| Compound | Symmetry | Case | Theory | Remark | Result |
|---|---|---|---|---|---|
| TiN(111) capped by a complete NH layer occupying the next N layer's sites | - | reaction N-TiCl3* + H → N-TiCl2* + HCl (ligand's removal by a hydrogen atom; following N-H* + TiCl4 → N-TiCl3* + HCl; the grafted Ti is bonded to one N and two NH of the surface), slab model with a 0.93 nm² lateral cell | r2SCAN+rVV10 | not checked against measurements | adsorption energy before reaction (negative if bound) -0.13 eV; reaction energy (from the separated reactants to the separated products) -1.49 eV; reaction energy (from the separated reactants to the adsorbed products, before desorption) -1.95 eV; desorption energy of the gaseous product 0.46 eV |
| SiH2Cl2 adsorbed on Si-terminated TaSi2(10-12) precovered with 3.9 N(CH3)2 per nm² | - | 1.53 nm² cell | rev-vdW-DF2 | this method missed its lab check on clean surfaces; an adsorbed state may be short-lived; it may split as it lands | adsorption energy (negative if bound) -0.36 eV |
| HF2⁻-induced Si-Si cleavage in water of the SiH2-SiH2 linkage in the cyclic a-Si model cluster SiH2(SiH2)5 | - | explicit solvation by 3 further H2O, 1 mol dm⁻³ etchant, associative mechanism as an alternative to the lowest route found | ωB97M-V/C-PCM//B3LYP-D4 | this method missed its lab check | Gibbs energy barrier at 25 °C (largest rise from the reactants or any minimum reached first) 109.3 kJ/mol |
| (-111)-oriented monoclinic ZrO2 after surface hydroxylation (4.5 × 10¹⁴ OH/cm² in bridging sites) | - | surface O atom (bonded to 3 Zr, and to Zr of the adsorbate; 1.9 Å below the adsorbate-free surface's top heavy atom) beside the adsorbed product of the step O-H* + (O)2Zr(NMe2)2* → (O)3Zr(NMe2)* + HNMe2 (earlier: Zr(NMe2)4 binds at O-H and loses NMe2 as HNMe2, then the grafted group loses NMe2 as HNMe2 to another O-H), coverage 0.75 × 10¹⁴ cm⁻² | HSE06 ΔSCF on r2SCAN+rVV10 geometries | its lab check passed, but had no case like this; the product may have lower forms | core-level O 1s binding energy (from the vacuum level of the adsorbate-free surface, calibrated to one measured line) 534.09 eV; core-level O 1s binding-energy shift (relative to the substrate's own line) -0.54 eV |
| amorphous Ga2O3 | - | Ga atom (bonded to 6 O; 3.70 Å from the defect) at interstitial H (charge -1; as H on metal; nearest metals Ga at 1.6 Å, Ga at 2.8 Å, Ga at 2.9 Å, Ga at 3.0 Å and Ga at 3.2 Å) | r2SCAN | not checked against measurements; a learned potential made the glass; usually not the lowest form at this charge; without the cell's charged background, about 0.2 eV higher per unit of positive charge; with the core hole its sign may differ | initial-state Ga 1s binding-energy shift (relative to its element's mean in the defect-free film) -0.03 eV; initial-state Ga 1s binding-energy shift (relative to the same atom without the defect) -0.34 eV |
| isolated Ge adatom on an unsupported hBN monolayer | - | - | HSE06 | not checked against measurements | formation energy when neutral (from diamond-structure Ge) 3.37 eV |
| the gas-phase protolysis Si(CH3)2(OH)2 + H2O → Si(CH3)(OH)3 + CH4 | - | - | ωB97M-V//ωB97X-D3(BJ) | - | reaction enthalpy at 298 K -114.7 kJ/mol; Gibbs energy of reaction at 100 °C and 1 bar -114.3 kJ/mol; Gibbs energy of reaction at 200 °C and 1 bar -113.8 kJ/mol; Gibbs energy of reaction at 300 °C and 1 bar -113.2 kJ/mol; Gibbs energy of reaction at 400 °C and 1 bar -112.5 kJ/mol |
| gas-phase protonolysis Si(CH3)2(N(CH3)2)(OCH3) + CH3OH → Si(CH3)(N(CH3)2)(OCH3)2 + CH4 | - | - | ωB97M-V//ωB97X-D3(BJ) | this method missed its lab check on activation energies | activation enthalpy at 298 K (from separated reactants, singlet path) 161.4 kJ/mol |
| the aqueous conversion of [TeO2(C2H4NO2)(OH)3]²⁻ (octahedral, singlet, ligand bound by 1 amine N) to [TeO3(C2H4NO2)(OH)]²⁻ (trigonal bipyramidal, singlet, ligand bound by 1 amine N) | - | balanced by liquid water; ligand, in any protonation state: glycinate | PBE0-D3(BJ)/SMD//B3LYP-D4 with no outer waters | not checked against measurements | standard Gibbs energy change at 25 °C -2.2 kJ/mol |
| AlMo3 | No. 223 | Al-site Co (Co_Al) | optB86b-vdW on r2SCAN geometries | not checked against measurements | solution energy (against bulk Co and bulk Al) 1.43 eV |
| clean Co(0001) surface | - | surface Co atom (bonded to 9 Co, and to W of the adsorbate; 0.1 Å below the adsorbate-free surface's top heavy atom) beside the adsorbed product of the step WCl5 → WCl4* + Cl*, coverage 1.19 × 10¹⁴ cm⁻² | RPBE ΔSCF on r2SCAN+rVV10 geometries | its lab check passed, but had no case like this; the program warned about the relaxation's electronic state; the product may have lower forms; about the mean of a spin-split line | core-level Co 2p3/2 binding-energy shift (relative to the substrate's own line) 0.31 eV |
| the second transition state in the aqueous cleavage of the Si-O bond of Si(CH3)2(OH)-OSi(OH)3 (a cluster model of a low-k organosilicate) by two HF | - | 3 further explicit waters, etchant at 1 mol/L, its parts already together, associative path; at this point: Si-O breaks and 2 H transfers | ωB97M-V/SMD//B3LYP-D4 | - | Si-O Wiberg bond order (bond to the leaving group) 0.36; intrinsic atomic orbital charge on the central Si 1.72 e; intrinsic atomic orbital charge on the leaving O -0.94 e |
| clean GaN(10-10) with adsorbed XeF2 | - | coverage 1.01 per nm², reacted: split into Xe (unbound) and 2 × F (on Ga), 2 Xe-F bonds opened | r2SCAN+rVV10 | not checked against measurements; other products may be lower | reactive adsorption energy from the gas (negative if exothermic) -5.33 eV |
| TiO2 (amorphous) | - | reaction Ti-O + CH3OH → Ti-OCH3 + H-O of one molecule with one Ti-O bond, attack on Ti bonded to 6 O, cleaving one typical 1.97 Å bond to O that links 3 Ti, at 102° and 145° to that bond | PBE0-D3(BJ) on r2SCAN+rVV10 geometries | barely checked against measurements; a learned potential made the glass; other bonds change too; probably about 0.2 eV too low, to judge by coupled cluster on molecules; the search is unsure in glasses with a metal; includes the molecule's move from another atom, where it may react more easily; the attacked bond doesn't fully break | activation barrier (from the molecule's lowest state beside the bond) 1.67 eV |
| N2O* dissociation to NO* + N* on N(CH3)2/Mo(110) with 4.5 N(CH3)2 species/nm² | - | slab area 1.12 × 10⁻¹⁴ cm² per cell | harmonic transition-state theory on optB88-vdW//rev-vdW-DF2 | the same calculation in rev-vdW-DF2 missed its lab check on clean surfaces' barriers; the layer rearranges into a higher form than its reference, and a lower one may exist; any barrier to entering the layer is left out; no saddle, as the path falls straight to the products | log10 of the reaction probability per collision from the gas (300 °C, if the layer doesn't block it) 0.0 |
| short-circuited TiN(111)/wz-Al0.67Sc0.33N(0001)/TiN(111) heterostructure with each electrode terminated by its Ti plane | - | 8 cation planes thick, ordered alloy with zigzag chains of the rarer cation, rock-salt TiN strained to fit the film, abrupt single-domain model, with Ta in place of the metal of the electrode's first plane at its top interface | LDA on r2SCAN+rVV10 geometries | not checked against measurements; the electrode is strained by up to 5.6%; an electrode reconstructed; such voltages were far off in lab checks, mostly with the wrong sign | built-in voltage (top electron barrier minus bottom, at zero displacement field) -0.04 V |